gaseous WO2(OiPr)2, name: diisopropoxodioxotungsten by ωB97X-D3(BJ) -> shortest W–O bond length (central atom to ligand) 1.709 Å, longest centre–ligand distance r<sub>max</sub>(W–O) 1.863 Å, smallest O–W–O valence angle 108 degrees, largest ∠O–W–O 110 degrees
gaseous W(OEt)6 by PBE0-D3(BJ) -> smallest W-O interatomic distance, central atom to ligand 1.873 Å, maximum centre–ligand W–O bond distance 1.924 Å, q<sub>IAO</sub> of the central W 2.01 e, QTAIM atomic charge q(W) at the central atom 3.23 e